With MACE-MPA-0+D3(BJ) (machine-learned potential), we obtain for K1 P2 Rb1 Zn2 (P-3m1, No. 164) a wavenumber of the lowest-lying optical phonon at the Brillouin zone centre (negative if imaginary) of 53.34 cm⁻¹.

Calculations on Al5 In2 Sb7 (I-4m2, No. 119) with r2SCAN+D3(BJ) yield a calculated largest gap near EF of 1.334 eV and a calculated electronic gap between occupied and empty levels of 1.334 eV.

Calculations on Bi1 Cu2 Pd9 (P4/mmm, No. 123) with r2SCAN meta-GGA yield a lattice parameter a of 3.988 Å and a lattice parameter c of 11.44 Å.

With r2SCAN meta-GGA, we obtain for N7 Nb4 Ta3 (Amm2, No. 38) an average DOS within approximately ±0.4 eV of the Fermi level of 0.086 states/eV per atom.

Calculations on WZ indium phosphide with PET-OMat-S+D3(BJ) (machine-learned potential) yield a Hill shear modulus of 31.13 GPa, a Young's modulus E in the Hill approximation of 80.28 GPa, a single-crystal elastic constant C11 of 107.6 GPa, a single-crystal elastic constant C12 of 48.21 GPa, a single-crystal elastic constant C13 of 32.87 GPa and a single-crystal elastic constant C33 of 129.1 GPa. In the lab, InP (F-43m) shows a shear modulus of 34 GPa. In the lab, InP (zincblende, F-43m) shows a Young's modulus of 93.8 GPa (isotropic polycrystal average).

With r2SCAN+SOC, we obtain for a neutral Pb_S center in Mg1 Pb2 S1 Se2 (P3m1, No. 156) (24 atoms/cell) (remark: doubtful: the moment doesn't fit the electron count, so bands are partly filled on this k-mesh) a net μ_spin per cell of 1.359 μB, a maximum site-projected spin moment of 0.238 μB and a maximum on-site orbital magnetic moment (absolute value) of 0.061 μB.

Calculations on Ge1 Pt2 Si1 (Pmc2_1, No. 26) with r2SCAN+SOC yield an average DOS within approximately ±0.4 eV of the Fermi level of 0.250 states/eV per atom.

Calculations on a Rh_Zn center (site 2 of 3) in 6H-zinc sulfide (P6_3mc, No. 186) (substitution level 1/18) with HSE06 hybrid DFT (remark: doubtful: it includes the strain energy of another functional's geometry) yield a substitutional energy of 2.07 eV.

Calculations on a neutral Li_Cd center in hexagonal lithium cadmium borate (36-atom supercell, elemental reference states) with r2SCAN meta-GGA yield an E_form of 0.42 eV.

With r2SCAN+SOC, we obtain for Pt substituting for Ag (site 1 of 2) in AuAg2Sn (I-4m2) (1 in 16) an average DOS within approximately ±0.4 eV of the Fermi level of 0.227 states/eV per atom.

With r2SCAN+SOC, we obtain for a neutral Te-on-Pt antisite (site 4 of 4) in Pt2Se3Te (P3m1) (36-atom cell) (remark: doubtful: the average over energy may be far from the value at the Fermi level itself, and can even change the other way) an average DOS within approximately ±0.4 eV of the Fermi level of 0.314 states/eV per atom.

With r2SCAN meta-GGA, we obtain for a (110) film of Al1 Mn1 Pt2 (thickness of about 12 Å, with substitution of the outermost Al by Ga) an average DOS within approximately ±0.2 eV of the Fermi level of 0.333 states/eV per atom, a spin polarization around the Fermi energy of -6.62 % and a maximum site-projected spin moment of 4.470 μB.

With r2SCAN meta-GGA, we obtain for Co4 Pt2 Ta1 Ti1 (Pmm2, No. 25) (remark: doubtful) an average DOS within approximately ±0.4 eV of the Fermi level of 0.476 states/eV per atom, a spin polarization around the Fermi energy of -72.41 % and a maximum site-projected spin moment of 1.407 μB.

With r2SCAN+D3(BJ), we obtain for a sheet of Ag2BrI (P63mc) (3 layers) an energy of cleavage of 0.26 J/m2.

With r2SCAN meta-GGA, we obtain for the (010) surface of ScNiP (Pnma) (7.4 Å film) (remark: doubtful: the gap is so narrow that the bands may be crossed or inverted) a calculated electronic band gap of 0.03 eV.

With HSE06 hybrid DFT, we obtain for F6 Ni1 Sn2 (P-3, No. 147) an E_f of -2.25 eV per atom.